Calculations on K2LiOCl (space group P4/mmm) with HSE06 yield a calculated least direct gap of 4.02 eV. With vdW-DF3-opt2, we obtain for LiW2N4H3 (space group Pm) an energy of formation of -0.6 eV/atom.